Simulation summary

amorphous WO3 with 4.1 OH per nm² (a model of tungsten's native oxide), reaction O-[C6H11]* + MoO2Cl2 → O-MoOCl2(O[C6H11])* at a full inhibitor layer of 3-hexyne (bound by hexyne + H* → C6H11*; 2.7 per nm²), 1.46 nm² cell by r2SCAN+rVV10 (remark: not checked against measurements; a surface atom is drawn up, over an unknown barrier; one patch of a glass that a learned potential made) -> reaction energy from the separated reactants to the adsorbed products 0.66 eV
bare Mo(110), reaction C4H9S* + H2 → BuSH + H* at a full inhibitor layer of butanethiol (bound by BuSH → C4H9S* + ½ H2; 5.9 per nm²), 1.54 nm² cell by RPBE//r2SCAN+rVV10 (remark: r2SCAN+rVV10 missed its lab check on layers' densities and losses) -> reaction energy from the separated reactants to the separated products 0.23 eV
bare ruthenium(0001), reaction [C6H5N]H* + NiCp2 → [C6H5N]Ni(C5H5)* + CpH (NiCp2 = bis(cyclopentadienyl)nickel) at a full inhibitor layer of aniline (bound by aniline → C6H6N* + ½ H2; 1.9 per nm²), less one molecule per cell,, 1.57 nm² cell by optB88-vdW//r2SCAN+rVV10 (remark: not checked against measurements; a spectator ligand has slipped on or left its metal) -> reaction energy from the separated reactants to the adsorbed products -1.39 eV
pristine TiN(100), reaction C6H5S* + H2 → PhSH + H* at a full inhibitor layer of benzenethiol (bound by PhSH → C6H5S* + ½ H2; 2.8 per nm²), 1.78 nm² cell by RPBE//r2SCAN+rVV10 (remark: r2SCAN+rVV10 missed its lab check on layers' densities and losses; other bonds change too) -> reaction energy from the separated reactants to the separated products 0.54 eV, desorption energy of the gaseous by-product -0.34 eV
amorphous SiO$_2$ with 4.1 OH per 100 Å² of surface, reaction O-[C3H9Si]* + Si(NCO)4 → O-Si(NCO)3* + [C3H9Si]NCO at a full inhibitor layer of (dimethylamino)trimethylsilane (bound by SiMe3(NMe2) + H* → SiC3H9* + C2H7N; 2.8 per nm²), 1.45 nm² cell by HSE06-D3(BJ)//r2SCAN+rVV10 (remark: not checked against measurements; one patch of a glass that a learned potential made; the slab has a lower form) -> reaction energy from the separated reactants to the adsorbed products -0.64 eV
a-Si$_3$N$_4$ with 4.3 NH$_2$/nm² and 4.3 NH/nm², reaction [C6H5O]* + HfCl4 → Cl* + [C6H5O]HfCl3 at a full inhibitor layer of phenol (bound by phenol → C6H5O* + H*; 1.7 per nm²), less one molecule per cell,, 1.16 nm² cell by HSE06-D3(BJ)//r2SCAN+rVV10 (remark: not checked against measurements; its edge-sharing tetrahedra may be unusually reactive; one patch of a glass that a learned potential made; the slab has a lower form) -> reaction energy from the separated reactants to the adsorbed products -1.19 eV, reaction energy from the separated reactants to the separated products 0.30 eV
OH-covered wurtzite CoO(0001) (5.7 bridging OH/nm²) as a model for the native oxide on Co, reaction Ru(EtCp)2 → C14H17Ru* + H* (by C-H scission, and then H2O leaves to the gas; Ru(EtCp)2 = bis(ethylcyclopentadienyl)ruthenium) at a full inhibitor layer of (dimethylamino)trimethylsilane (bound by SiMe3(NMe2) + H* → SiC3H9* + C2H7N; 2.8 per nm²), 1.40 nm² cell by HSE06-D3(BJ)//r2SCAN+rVV10 (remark: not checked against measurements) -> reaction energy from the separated reactants to the adsorbed products 1.36 eV, reaction energy from the separated reactants to the separated products 2.16 eV
amorphous Al2O3 with 7.2 OH per nm², reaction MoCl5 → MoCl4* + Cl* at a full inhibitor layer of pinacolborane (bound by HBpin + H* → BC6H12O2* + H2; 2.7 per nm²), less one molecule per cell,, 1.11 nm² cell by r2SCAN+rVV10 (remark: not checked against measurements; one patch of a glass that a learned potential made; the slab has a lower form) -> reaction energy from the separated reactants to the adsorbed products -0.88 eV
amorphous HfO$_2$ with 6.7 OH per 100 Å² of surface, reaction O-H* + HfCl4 → O-HfCl3* + HCl at a full inhibitor layer of FC6H4NH2 (bound by FC6H4NH2 + OH* → C6H5NF* + H2O; 3.3 per nm²), 1.19 nm² cell by r2SCAN+rVV10 (remark: not checked against measurements; one patch of a glass that a learned potential made) -> reaction energy from the separated reactants to the separated products -0.45 eV
wurtzite ZnO(0001) surface hydroxylated with 5.6 OH/nm² at bridging sites, reaction MoF6 → MoF5* + F*, 1.08 nm² cell by rev-vdW-DF2//r2SCAN+rVV10 (remark: not checked against measurements; other bonds change too; the polar slab has an unscreened field) -> reaction energy from the separated reactants to the adsorbed products -3.03 eV
bare platinum(111), reaction C4H9S* → C4H8 + SH* at a full inhibitor layer of butanethiol (bound by BuSH → C4H9S* + ½ H2; 5.4 per nm²), 1.67 nm² cell by rev-vdW-DF2//r2SCAN+rVV10 (remark: r2SCAN+rVV10 missed its lab check on layers' densities and losses; the reference surface relaxed to a lower form) -> reaction energy ΔE, products fully separated 1.11 eV
bare copper(111), reaction [C6H6N]* + SiH(NMe2)3 → NMe2* + [C6H6N]SiH(NMe2)2 (SiH(NMe2)3 = tris(dimethylamino)silane) at a full inhibitor layer of aniline (bound by aniline → C6H6N* + ½ H2; 5.4 per nm²), 1.48 nm² cell by rev-vdW-DF2//r2SCAN+rVV10 (remark: not checked against measurements; a surface atom is drawn up, over an unknown barrier) -> reaction energy from the separated reactants to the adsorbed products 0.91 eV, reaction energy from the separated reactants to the separated products 1.57 eV
bare Ge(100), with buckled dimers (p(2×2)), reaction Si2H6 → SiH3* + SiH3*, 1.28 nm² cell by r2SCAN+rVV10 (remark: not checked against measurements) -> reaction energy from the separated reactants to the adsorbed products -1.75 eV
amorphous MoO$_3$ with an OH density of 4.1 nm⁻², as a model of native Mo oxide, reaction O-H* + Ru(EtCp)2 → O-Ru(EtCp)* + EtCpH (Ru(EtCp)2 = bis(ethylcyclopentadienyl)ruthenium) at a full inhibitor layer of pyridine (bound by pyridine → C5H4N* + H*; 2.0 per nm²), less one molecule per cell,, 1.46 nm² cell by optB88-vdW//r2SCAN+rVV10 (remark: not checked against measurements; a structure isn't fully relaxed; one patch of a glass that a learned potential made) -> reaction energy from the separated reactants to the adsorbed products -0.38 eV
bare tungsten(110), reaction [C4H9S]* + MoCp2H2 → H* + [C4H9S]MoH(C5H5)2 (MoCp2H2 = bis(cyclopentadienyl)dihydridomolybdenum) at a full inhibitor layer of butanethiol (bound by BuSH → C4H9S* + ½ H2; 6.1 per nm²), less one molecule per cell,, 1.48 nm² cell by r2SCAN+rVV10 (remark: not checked against measurements; other bonds change too; the reference layer relaxed to a lower form) -> reaction energy from the separated reactants to the adsorbed products 1.27 eV, reaction energy from the separated reactants to the separated products 1.69 eV
(NH$_2$ + H)/Si(100)-(2×1) (1 NH$_2$ and 1 H per dimer, all NH$_2$ on the same side of the row), reaction Si-H* + MoOCl4 → Si-Cl* + MoHOCl3, 1.18 nm² cell by r2SCAN+rVV10 (remark: not checked against measurements) -> reaction energy from the separated reactants to the adsorbed products -0.93 eV, reaction energy from the separated reactants to the separated products -0.33 eV, desorption energy of the gaseous by-product 0.60 eV
pristine TiC(100), reaction Ru(tmm)(CO)3 → Ru(tmm)(CO)2* + CO* (Ru(tmm)(CO)3 = tricarbonyl(trimethylenemethane)ruthenium), 1.21 nm² cell by rev-vdW-DF2//r2SCAN+rVV10 (remark: not checked against measurements) -> reaction energy from the separated reactants to the adsorbed products, with the surface annealed -1.13 eV
bare cobalt(0001), reaction [C2H5O]* + MoCl5 → Cl* + [C2H5O]MoCl4* at a full inhibitor layer of ethanol (bound by EtOH → C2H5O* + ½ H2; 5.4 per nm²), less one molecule per cell,, 1.47 nm² cell by r2SCAN+rVV10 (remark: not checked against measurements; the reference layer relaxed to a lower form) -> reaction energy from the separated reactants to the adsorbed products -4.09 eV, reaction energy from the separated reactants to the separated products -0.55 eV
distorted cubic TaN(100), bare, reaction HfCp(OMe)3 → Hf(C5H5)(OMe)2* + OMe* (HfCp(OMe)3 = (cyclopentadienyl)trimethoxohafnium), 1.54 nm² cell by optB88-vdW//r2SCAN+rVV10 (remark: not checked against measurements; a structure isn't fully relaxed; its electronic state is in doubt; the ideal slab's distortion is peculiar to this cell) -> reaction energy from the separated reactants to the adsorbed products, with the surface annealed -3.25 eV
amorphous TiO$_2$ with 4.1 OH per 100 Å² of surface, reaction O-H* + TiCl4 → O-TiCl3* + HCl at a full inhibitor layer of acetylacetone (enol) (bound by Hacac + OH* → C5H7O2* + H2O; 2.0 per nm²), 1.46 nm² cell by r2SCAN+rVV10 (remark: not checked against measurements; one patch of a glass that a learned potential made) -> reaction energy from the separated reactants to the separated products -0.21 eV
hydroxylated m-ZrO$_2$($\bar{1}$11) with 4.5 bridging OH/nm², reaction [C4H9S]* + Zr(NMe2)4 → NMe2* + [C4H9S]Zr(NMe2)3 (Zr(NMe2)4 = tetrakis(dimethylamido)zirconium) at a full inhibitor layer of butanethiol (bound by BuSH + OH* → C4H9S* + H2O; 3.0 per nm²), less one molecule per cell,, 1.33 nm² cell by r2SCAN+rVV10 (remark: not checked against measurements) -> reaction energy from the separated reactants to the separated products 0.50 eV
a-Si$_2$N$_2$O with mixed termination (1.7 NH$_2$ + 3.4 OH + 3.4 NH per nm²), reaction N-H* + Hf(MeCp)2Me(OMe) → N-Hf(MeCp)2Me* + MeOH (Hf(MeCp)2Me(OMe) = methoxo(methyl)bis(methylcyclopentadienyl)hafnium), 1.18 nm² cell by optB88-vdW//r2SCAN+rVV10 (remark: not checked against measurements; its edge-sharing tetrahedra may be unusually reactive; one patch of a glass that a learned potential made; the slab has a lower form) -> reaction energy from the separated reactants to the adsorbed products -0.66 eV, reaction energy from the separated reactants to the separated products 0.14 eV, desorption energy of the gaseous by-product 0.80 eV
pristine C54-TiSi$_2$(001), reaction C2H5O* → C2H4 + OH* at a full inhibitor layer of ethanol (bound by EtOH → C2H5O* + H*; 5.1 per nm²), 1.57 nm² cell by RPBE//r2SCAN+rVV10 (remark: r2SCAN+rVV10 missed its lab check on layers' densities and losses; the slab has a lower form) -> heat of reaction at the DFT energy level (ΔE), to adsorbed products 1.14 eV, reaction energy ΔE, products fully separated 0.72 eV, desorption energy of the gaseous by-product -0.42 eV
Si$_{0.5}$Ge$_{0.5}$(100)-(2×1):H (1 H per dimer atom), reaction Si-H* + PH2(tBu) → Si-PH(tBu)* + H2 (PH2(tBu) = (tert-butyl)phosphine), 1.22 nm² cell by rev-vdW-DF2//r2SCAN+rVV10 (remark: not checked against measurements; one random arrangement of the alloy; the gaseous product is hardly bound there) -> reaction energy from the separated reactants to the adsorbed products -0.07 eV
disordered RuO2 layer on Ru(0001), with 3.8 OH per nm² (a model of ruthenium's native oxide), carrying the product of O-H* + MoF6 → O-MoF5* + HF, reaction MoF5* + H2 → MoHF4* + HF, 1.57 nm² cell by r2SCAN+rVV10 (remark: not checked against measurements; one patch of a glass that a learned potential made; the precursor's own reaction is doubtful; the product isn't quite the equation's) -> reaction energy from the separated reactants to the adsorbed products 1.25 eV, reaction energy from the separated reactants to the separated products 1.33 eV